DFT results

amorphous InGaZnO4 (cooled at 3 K/ps), O atom (bonded to 2 Ga and 1 Zn; 2.99 Å from the defect) at an O vacancy (charge +2; the missing O was bonded to 1 In, 1 Ga and 2 Zn; nearest metals Zn at 2.2 Å, In at 2.5 Å, Ga at 2.7 Å, Zn at 3.0 Å and In at 3.5 Å) | LAK on r2SCAN geometries (remark: such values missed their lab check; a learned potential made the glass; includes a lasting rearrangement of the glass) | quadrupole coupling C_Q of ¹⁷O: 4.00 MHz
H2S on a-SiO2 with 2.1 OSiMe3 and 2.1 OH per nm², molecular adsorption, coverage 0.69 nm⁻² | RPA@PBEsol//r2SCAN+rVV10 (remark: not checked against measurements; one small patch, and a learned potential made the glass; the surface is metastable, as it has a lower form) | adsorption energy (negative if bound): -0.24 eV